Calculated properties

1. Y4Ge2N (space group I4/mmm): PBEsol formation energy from the elements -1.1 eV atom⁻¹
2. cubic Ba2CrNbO6 (space group Fm-3m): MS1 (remark: not the ground state) hole effective mass (harmonic mean over directions) 2.969 m0, largest atomic spin magnetic moment 2.764 μB
3. rhombohedral ordered Sn0.4Ge0.6 (space group R-3m): r2SCAN lattice parameter a 4.270 Å, unit-cell parameter c 52.62 Å, calculated density 5.460 g/cc, average nearest-neighbor distance ⟨dNN⟩ 2.553 Å
4. tetragonal Pb2TiNbO6 (space group P4/mmm), +2% biaxial strain parallel to (001), zero out-of-plane strain: CHGNet 0.3.0 (machine-learned potential) (remark: without LO-TO splitting) maximum zone-center phonon frequency (no LO-TO splitting) 428 cm^-1